We ran rVV10 on TiPt2S3Se3 in P3m1 (-4.5% biaxial strain in the (0001) plane, other dimensions held) (remark: without LO-TO splitting) and found that its top optical phonon is 347 cm⁻¹. We ran PET-OMAD-S (machine-learned potential) on BaPdZn2 in R-3m, no. 166 (biaxially strained by +3.6% in the (0001) plane, cell otherwise fixed) (remark: without LO-TO splitting) and found that its top optical phonon is 146 cm⁻¹.